- KBaCu2Sb2 (space group P-3m1), (10-13) surface: r2SCAN+rVV10 surface energy per unit area 0.67 J/m2
- TiNb3Te3I5 (space group R3m), (01-12) surface: r2SCAN+rVV10 surface energy per unit area 0.36 J/m2
- rhombohedral Tl6TeO12 (space group R-3), temperature: 300: Boltzmann equation in PET-MAD, on a structure that the potential relaxed and DFT didn't (remark: without scattering by electrons) lattice thermal conductivity along the b axis at 300 K from the Boltzmann transport equation with a machine-learning potential 2.84 W/(m·K), c-axis lattice thermal conductivity at 300 K from the Boltzmann transport equation with a machine-learned potential 2.72 W/(m·K)
- orthorhombic SnBrF (space group Pna21): r2SCAN (remark: without LO-TO splitting) highest optical phonon frequency at Γ 340 cm-1
- rhombohedral Bi2TeS2 (space group R3m): r2SCAN+rVV10 magnetic moment per atom 0.00 Bohr magnetons per atom
- tetragonal ErZr2TaRu4 (space group P4/mmm), (102) slab: r2SCAN surface energy per unit area 2.34 J/m2
- anatase HfO2: a calculation of effective masses (r2SCAN on HSE06's structure, without spin-orbit coupling) minimum directional electron effective mass 0.48 m0, effective electron mass m_n* in the direction of largest mass 2.04 m0, electron density-of-states effective mass 0.77 m0, energy separation to the next conduction band at the CBM 0.95 eV, minimum interband spacing to the next-higher band over near-edge electron states 0.93 eV, splitting between the spin-up and spin-down conduction band minima 0.00 eV
- monoclinic Au5CdSi (space group Cm): r2SCAN atomic volume 18.0 Å³/atom
- tetragonal ZnBe4(CN2)5 (space group I-4): r2SCANh, of the electrons alone, at long wavelengths optical anisotropy Δn 0.619, optical index n 1.860
- rhombohedral Co3RhO6 (space group R3): DD-r2SCANH with spin-orbit coupling excess of the smallest direct bandgap over the fundamental bandgap at the DD-r2SCANH level 0.09 eV
- cubic LiCa4Al6Ge6 (space group Im-3m): r2SCAN bulk elastic modulus 47 GPa
- TiBe2C2 (space group P-3m1), spin-orbit: if heavy: r2SCAN minimum over directions of the phonon-limited resistivity ρ at 300 K (r2SCAN, with SOC correction if any) 18.34 μΩ cm, ρ_max/ρ_min over directions (r2SCAN, SOC-corrected where applicable) 1.01, electron-phonon resistivity at 77 K in the Ziman approximation 0.88 μΩ cm, (1/ρ)(dρ/dT) of the phonon-limited resistivity at 300 K in r2SCAN with any SOC correction 0.519 % per K, Drude momentum relaxation time of electrons at 300 K in r2SCAN, with any spin-orbit coupling correction included 25.4 fs, ω_p (r2SCAN + SOC correction, if any) 3.23 eV